DFT results

1. gallium(III) arsenide, interstitial H atom neighboring an As vacancy, -1 charge state, S = 1/2, symmetry close to C1: DD-PBE0 on HSE06 geometries (remark: this charge is never the stable one) integrated spin density summed over all As sites 0.38 electrons, integrated spin density summed over all Ga sites 0.56 electrons, integrated spin density summed over all H sites 0.06 electrons
2. one helium atom on suspended monolayer 1H-WS2 with a single top-side sulfur vacancy: rev-vdW-DF2 on r2SCAN+rVV10 geometries (remark: r2SCAN+rVV10 missed its lab check on the few such cases measured) adsorption energy (in its physisorption well on the upper side, negative if bound) -0.034 eV
3. reaction of gaseous W(C6H6)2 with 2 SiH4(g) to give solid WSi2, 2 C6H6(g) and 4 H2(g): RPBE//rev-vdW-DF2 (remark: this method missed its lab check, putting depositions too far uphill) electronic energy change of the reaction, ΔE -3.83 eV, reaction Gibbs energy at 200 °C with all gaseous species at partial pressures of 1 bar -5.57 eV, reaction Gibbs energy at 300 °C with all gaseous species at partial pressures of 1 bar -5.91 eV, reaction Gibbs energy at 400 °C with all gaseous species at partial pressures of 1 bar -6.26 eV
4. isolated W adatom on single-layer WSe2: r2SCAN+rVV10 (remark: the adatom is metastable, as it's lower once it enters or rearranges the surface) distance to the closest Se atom at the energetically most favorable site 2.58 Å, adatom height at the lowest-energy site, relative to the outermost atom of the clean surface 1.69 Å, atoms-in-molecules (AIM) charge at the lowest-energy site 0.42 e, absolute value of the Hirshfeld-projected spin moment on the adatom, most stable site 4.33 μB
5. product-complex minimum on the gas-phase potential energy surface for Al(CH3)3 + SiH(NH2)3 → AlH(CH3)2 + Si(CH3)(NH2)3, singlet; second reactant: a molecular model of a hydride on nitride; surface modeled: silicon nitride: r2SCAN-D4//ωB97X-D3(BJ) (remark: not checked against measurements) ΔH_298 with respect to the isolated reactants -119.4 kJ/mol
6. H_i defect in amorphous In-Zn oxide, cation ratio In:Zn = 1:1, q = -1, H attached to an O that binds In at 2.24 Å, 2.31 Å and 2.52 Å, with the second-nearest O 2.27 Å from H: r2SCAN (remark: a learned potential made the glass; this method's wavenumbers just missed their lab check) harmonic O–H bond-stretching wavenumber 3665 cm^-1, r(O–H) 0.971 Å, q_Bader(H) 0.57 e
7. zinc blende AlN with Mg on 16.7% of the cation sites and Zr on 16.7% of the cation sites, stress-free, one quasi-random Al32Mg8Zr8N48 cell: r2SCAN+rVV10 ECN(Al) 3.9, mean bond length at Al sites 1.905 Å, ECN(Zr) 4.0, mean bond length at Zr sites 2.058 Å, ECN(Mg) 4.0, mean bond length at Mg sites 2.070 Å
8. SiO2-covered Si(001) (model #3), Si atom (bonded to 3 O at 1.62 to 1.64 Å and 1 Si at 2.43 Å; 5.8 Å from the defect's centre; 1.4 Å into the amorphous SiO2 from the interface) at a regular Si-Si bond with added H (charge +1; 1.1 Å into the Si from the interface) in a stack: HSE06 ΔSCF (remark: atoms' shifts narrowly missed their lab check; one small model of the interface; the named bond stays whole, and another breaks; the frozen core made Si's shifts 12% too large in test molecules; includes this model's interface dipole) Si 2p core-level shift relative to the mean binding energy inside defect-free Si 3.34 eV
9. surface decomposition of CH3N* to CH3* + N* on the Al termination of RuAl(100): rev-vdW-DF2 length of the breaking C-N bond in the transition state 2.05 Å, ν_imag of the transition state (magnitude, slab frozen) 540 cm^-1, net adsorbate charge at the transition state from Bader analysis -1.90 e, zero-point energy correction to the forward activation energy -0.11 eV
10. gas-phase dissociation CH2=CMeCOOMe⁻ → CH3OCO⁻ + CH3CCH2, parent molecule: methyl methacrylate: ωB97M-V//ωB97X-D3(BJ) (remark: not checked against measurements; the ion is at best metastable) 0 K dissociation energy 2.86 eV
11. diamond cubic Si in Fd-3m, C on Si's site next to Sb on Si's site, charge -1, atom: Sb with 3 Si at 2.56 to 2.57 Å and 1 C at 2.94 Å, part of the defect: r2SCAN ΔSCF (remark: such values missed their lab check, which had only other elements; one k-point can split like atoms by about 0.3 eV) Sb 3d core-level shift with respect to Sb_Si in the +1 charge state -1.46 eV, initial-state contribution to the Sb 3d core-level shift relative to substitutional Sb on the Si site in charge state +1 -1.37 eV, Sb 3d XPS shift due to final-state effects (referenced to antimony substituting for silicon in the +1 charge state) -0.09 eV
12. wet-chemical oxidation of the silicon–germanium bond in SiH(GeH3)2–GeH3 (SiGe cluster model) by aqueous peracetic acid, with 3 extra water molecules treated explicitly, 1 mol L⁻¹ etchant, oxidation via a multistep mechanism: ωB97M-V/SMD//B3LYP-D4 (remark: this method missed its lab check; ωB97M-V's barriers for Ge and SiGe are far above those from measured etch rates) gas-phase electronic component of the free-energy barrier at 25 °C 113.5 kJ/mol, ΔΔG‡_solv (continuum model, 25 °C) -43.5 kJ/mol, vibrational zero-point term in the activation Gibbs energy at T = 25 °C -4.0 kJ/mol, thermal enthalpy correction to ΔG‡ (excluding ZPE) at 25 °C 0.4 kJ/mol, entropic barrier −TΔS‡ at 25 °C 55.0 kJ/mol
13. polar orthorhombic ZrO2 (S.G. 29, Pca21), 1.56% O site vacancies, uncompensated, epitaxial (001) film, in-plane biaxial strain of +2%, Zr32O63 supercell: r2SCAN+rVV10 mean qB(Zr) 2.65 e, mean qB(O) -1.35 e
14. gaseous NbCl5(PH3): PBE0-D3(BJ) permanent dipole moment 3.62 D, ε_HOMO -8.54 eV, calculated H-L gap 4.64 eV, ZPVE 89.0 kJ/mol, entropy at 298 K and standard pressure 454 J/(mol K), harmonic wavenumber of the strongest infrared band 381 cm^-1
15. Ru(0001), with a full layer of H in fcc hollows, surface Ru atom (bonded to 3 H and 9 Ru; level with the surface's top heavy atom; one of 16 alike): RPBE ΔSCF on r2SCAN+rVV10 geometries Fermi-referenced Ru 3d5/2 XPS binding energy calibrated to a single measured peak 279.79 eV, ΔEB(Ru 3d5/2) relative to the substrate line -0.21 eV
16. Ta(CH3)F4 adsorbed on Al-terminated Al3Ta(110): rev-vdW-DF2 (remark: some starts fell apart, so it may be short-lived) total net Bader charge summed over the adsorbate atoms -2.12 e, adsorption-induced work function change at a coverage of one adsorbate per 1.4 nm² 0.16 eV, largest harmonic frequency of the adsorbed species 3018 cm^-1
17. self-trapped holes (a peroxide at charge +2) in amorphous In-Ga oxide (In:Ga = 2:1), on atoms within a few Å of an O site at the top of the valence band, originally bonded to Ga at 1.86 Å, Ga at 1.87 Å, In at 2.15 Å: HSE06 (relaxed in HSE06) (remark: a learned potential made the glass; not checked against measurements, and a related check on crystals missed; one site in one model; includes a lasting rearrangement of the glass) (+2/+1) charge transition level below the CBM 0.94 eV, (+1/0) charge transition level below the CBM 1.78 eV, (+2/+1) charge transition level above the VBM 1.65 eV, (+1/0) charge transition level above the VBM 0.81 eV
18. tetragonal tantalum nitride Ta4N5 in I4/m, Ag_i diffusion: RPBE on r2SCAN geometries (remark: not checked against measurements; a lower path may be missing) migration energy along [001] 3.82 eV, upper-bound activation energy for migration in three dimensions 4.33 eV, highest saddle-point energy along the Ag diffusion path relative to bulk Ag 8.44 eV
19. Ga2O3 in the amorphous phase, Ga atom (bonded to 5 O; 3.34 Å from the defect) at an O vacancy (charge +2; the missing O was bonded to 4 Ga; nearest metals Ga at 2.1 Å, Ga at 2.2 Å, Ga at 2.3 Å, Ga at 2.4 Å and Ga at 3.3 Å): r2SCAN (remark: such values missed their lab check; a learned potential made the glass) C_Q(⁷¹Ga) -18.5 MHz, EFG tensor asymmetry 0.63
20. gas-phase reaction WHBr3 → WBr2 + HBr: transition-state theory on ωB97M-V//PBE0-D3(BJ) (remark: not checked against measurements; spin-contaminated; the products need a change of spin) log10 k∞ (s⁻¹) at 200 °C -18.6, log10 k∞ (s⁻¹) at 300 °C -12.9, log10 k∞ (s⁻¹) at 400 °C -8.8
21. (Gd, Nb):ZrO2, antipolar orthorhombic Pbca, Gd/(all cations) = 6.25%, Nb/(all cations) = 6.25%, fully relaxed, single Zr28Gd2Nb2O64 SQS: r2SCAN (remark: not checked against measurements) shortest axis of the pseudocubic unit cell 5.060 Å, middle pseudocubic lattice parameter 5.112 Å, max(apc, bpc, cpc) 5.277 Å
22. complexation reaction [Cd(H2O)7]²⁺ + F⁻ → [CdF(H2O)5]⁺ + 2 H2O in water: PBE0-D3(BJ)/SMD//B3LYP-D4 with 12 explicit outer waters (remark: the same calculation in ωB97M-V/SMD missed its lab check; the method's mean absolute error on like measurements is 2.2 log units) log₁₀ K_bind (25 °C) 3.6
23. aminated monoclinic HfO2(001) slab with 3.8 NH2 and 3.8 OH per nm², both in bridge sites, Hf atom (in Cl3Hf; bonded to 3 Cl, and to N and 2 O of the surface) of the adsorbed product of the step N-H* + HfCl4 → N-HfCl3* + HCl, surface coverage 0.95 nm⁻²: r2SCAN ΔSCF on r2SCAN+rVV10 geometries (remark: its lab check passed, but had no case like this; the surface is metastable, as it has a lower form; its calibration, in a metal, may not carry over; the product may have lower forms; less sure for a transition metal in a compound) Hf 4f7/2 BE (vs. E_vac of the adsorbate-free surface, one-point calibration to experiment) 20.96 eV
24. 4H-silicon carbide, interstitial H atom neighboring a C vacancy, 4H polytype, charge 0, spin 1/2, on the quasi-cubic site of C, about Cs symmetry, nucleus: Si with 4 C at 1.88 to 1.91 Å, 6.25 Å from the atom with the most spin: HSE06 (remark: the isotropic part lacks core polarization) weakest principal silicon-29 hyperfine coupling -14.8 MHz, ²⁹Si A-tensor principal component of second-largest magnitude -14.9 MHz, largest-magnitude principal value of the ²⁹Si hyperfine tensor -20.6 MHz
25. clean Mo(110) surface, reaction MoO2Br2 → MoOBr2* + O* at a full inhibitor layer of acetylacetone (enol) (bound by Hacac → C5H7O2* + ½ H2; 3.3 per nm²), 1.54 nm² surface unit cell, gas-phase pressure of 10 Pa: transition-state theory on optB88-vdW//r2SCAN+rVV10 (remark: not checked against measurements; from a constrained structure, not a true saddle; its electronic state is in doubt; the adsorbed precursor is ionized, so this holds only at about one per cell; the product can fall back, so it assumes a further step that takes 1 s; the top may be a constrained point on the way into the layer; with estimated vibrations) log10 of net reaction events per site per second at 250 °C, disregarding competing reactions -5.9, log10 of net reaction events per site per second at 400 °C, disregarding competing reactions -7.8, log10 of net reaction events per site per second at 550 °C, disregarding competing reactions -9.0
26. gas-phase dissociative ionization e⁻ + Ta(NtBu)(NEtMe)3 → Ta(NtBu)(NEtMe)2 + NEtMe⁺ (rearranged) + 2 e⁻: PBE0-D3(BJ)//ωB97X-D3(BJ) (remark: not checked against measurements) thermodynamic threshold energy at 0 K 9.16 eV
27. amorphous Si3N4 with 4.3 NH2 and 4.3 NH per nm², reaction Mo(PhEt)2 → Mo(PhEt)* + PhEt (Mo(PhEt)2 = bis(ethylbenzene)molybdenum) at a full inhibitor layer of butanal (bound by butanal → C4H8O*; 0.9 per nm²), 1.16 nm² cell: HSE06-D3(BJ)//r2SCAN+rVV10 (remark: not checked against measurements; its edge-sharing tetrahedra may be unusually reactive; one patch of a glass that a learned potential made; the separated products may be too high; the slab has a lower form) E(separated products) − E(separated reactants) 1.35 eV
28. surface decomposition of MoOBr4* to MoOBr3* + Br* on the Si termination of Mo3Si(110): harmonic transition-state theory on rev-vdW-DF2 (remark: this method missed its lab check on barriers) log10 of the forward rate constant in s⁻¹ at 200 °C 11.2, log10 of the forward rate constant in s⁻¹ at 300 °C 11.4, log10 of the forward rate constant in s⁻¹ at 400 °C 11.6, log10 kb (s⁻¹ per site, unit coverages) at 300 °C 5.0, log10 of the reactive sticking coefficient at 300 °C 0.0
29. gaseous BBr2I⁺, doublet, cation of: dibromoiodoborane: ωB97X-D3(BJ) harmonic wavenumber of normal mode 1 of 6 in order of increasing frequency 97 cm^-1, harmonic wavenumber of normal mode 2 of 6 in order of increasing frequency 129 cm^-1, harmonic wavenumber of normal mode 3 of 6 in order of increasing frequency 261 cm^-1, harmonic wavenumber of normal mode 4 of 6 in order of increasing frequency 318 cm^-1, harmonic wavenumber of normal mode 5 of 6 in order of increasing frequency 637 cm^-1, harmonic wavenumber of normal mode 6 of 6 in order of increasing frequency 986 cm^-1
30. NHN adsorbed on (10-11)-oriented ε-TaN terminated by nitrogen atoms: optB88-vdW//rev-vdW-DF2 (remark: the same calculation in rev-vdW-DF2 missed its lab check) formation energy (reference species: NH3(g), H2(g)) -0.82 eV
31. gas-phase reaction Ge(SMe)4 → Ge(SMe)3 + SMe: ωB97M(2)//PBE0-D3(BJ) (remark: not checked against measurements) bond dissociation enthalpy, ΔH_298 310.3 kJ/mol
32. wurtzite AlN with 8.33% Zn and 4.17% V on the cation sublattice, fully relaxed, single Al42Zn4V2N48 SQS: LDA (remark: not checked against measurements) cell length a 3.101 Å, cell parameter c 4.966 Å